{"formula": "CsKP2O4", "sg": "C2", "xc": "GGA-PBEsol", "remark": "doubtful", "hole mass (harmonic mean over directions) [m_e]": 4.250}
{"formula": "PbSi2CGe2", "sg": "Imm2", "case": "on the lattice of SnSi2CGe2", "xc": "rev-vdW-DF2", "density of states within about 0.2 eV of the Fermi level [states/eV per atom]": 0.218}
{"formula": "triclinic W2BiAgO8", "sg": "No. 2", "xc": "PET-MAD-S 1.6+D3(BJ) (machine-learned potential)", "lowest optical phonon at the zone centre (negative if imaginary) [cm⁻¹]": -40.06}
{"formula": "monoclinic Ga2Se3", "case": "+1.5% biaxial strain in the (010) plane", "xc": "r²SCAN", "energy relative to the unstrained cell [meV/atom]": 3.030, "mean in-plane stress, positive in tension [GPa]": 1.246}
{"formula": "monoclinic Al2InNAs2", "sg": "No. 8", "xc": "HSE", "formation energy [eV per atom]": -0.5}
{"formula": "tetragonal Ac2CdO4", "sg": "No. 139", "xc": "HSE", "remark": "without LO-TO splitting", "highest zone-center phonon frequency [cm⁻¹]": 656}
{"formula": "tetragonal NbTi2B2", "sg": "No. 127", "xc": "r2SCAN+SOC", "volume [Å³ per atom]": 12}
{"formula": "ZnAl2SnSb4", "sg": "I-42m", "xc": "r²SCAN", "remark": "doubtful", "mean electron effective mass [electron masses]": 0.30}
{"formula": "rhombohedral InB4NAs4", "sg": "No. 160", "case": "-2.4% biaxial strain in the (10-10) plane", "xc": "vdW-DF2", "volume [Å³ per atom]": 15}
{"formula": "Sr2MgZnN", "sg": "P4/mmm", "xc": "MACE-MPA-0 (machine-learned potential)", "volume [Å³ per atom]": 24}
{"formula": "orthorhombic Ta2HfCN2", "sg": "No. 71", "xc": "PET-OMat-S (machine-learned potential)", "lowest optical phonon at the zone centre (negative if imaginary) [cm⁻¹]": 95.66}
{"formula": "tetragonal AuCs2Cl", "sg": "No. 123", "xc": "SevenNet-l3i5 (machine-learned potential)", "lowest optical phonon at the zone centre (negative if imaginary) [cm⁻¹]": 28.79}
{"formula": "trigonal Al6PAs2Sb3", "sg": "No. 156", "xc": "GGA-PBEsol", "remark": "doubtful: the gap is so narrow that the bands may be inverted", "hole mass (harmonic mean over directions) [m_e]": 0.264}
{"formula": "trigonal Al3Ga2InAs6", "sg": "No. 156", "case": "+4.5% biaxial strain in the (0001) plane", "xc": "GGA-PBEsol", "lowest optical phonon at the zone centre (negative if imaginary) [cm⁻¹]": 34.00}
{"formula": "tetragonal Hg4SSeTe2", "sg": "No. 111", "xc": "GGA-PBEsol", "volume [Å³ per atom]": 31}
{"formula": "monoclinic Sn2HfS4Se2", "sg": "No. 8", "case": "+2.4% biaxial strain in the (001) plane, other dimensions held", "xc": "MS0", "theoretical smallest direct gap [eV]": 1.077}
{"formula": "CsRbNa2Cd2O4", "sg": "Cm", "xc": "r²SCAN", "static dielectric constant": 12}
{"formula": "LaTeF", "sg": "P4/nmm", "xc": "PET-OMAD-S (machine-learned potential)", "shear modulus (Hill average) [GPa]": 27.05, "Young's modulus (Hill average) [GPa]": 69.44, "elastic constant C11 [GPa]": 64.33, "elastic constant C12 [GPa]": 45.99, "elastic constant C13 [GPa]": 46.41, "elastic constant C33 [GPa]": 77.68}
{"formula": "orthorhombic AlGaCuZn", "sg": "No. 67", "xc": "r²SCAN", "density [g/cm³]": 6.522, "mean distance to the nearest neighbour [Å]": 2.599, "lattice constant a [Å]": 5.723, "lattice constant b [Å]": 7.586, "lattice constant c [Å]": 5.293, "mean distance from the Zn site to its 14 nearest neighbours [Å]": 2.883}
{"formula": "rhombohedral SnHg4S4Te", "sg": "No. 160", "xc": "PET-OMat-S (machine-learned potential)", "formation energy [eV per atom]": 0.0}
{"formula": "B2Al4N5As", "sg": "P3m1", "xc": "HSE", "remark": "without LO-TO splitting", "highest zone-center phonon frequency [cm⁻¹]": 1139}
{"formula": "SnGe2", "sg": "C2/m", "xc": "HSE", "volume [Å³ per atom]": 27}
{"formula": "rhombohedral TaO", "sg": "No. 166", "case": "at 8 GPa", "xc": "HISS", "remark": "without LO-TO splitting", "highest zone-center phonon frequency [cm⁻¹]": 447}
{"formula": "orthorhombic TaSr2RbO5", "sg": "No. 71", "xc": "GGA-PBEsol", "bulk modulus [GPa]": 105}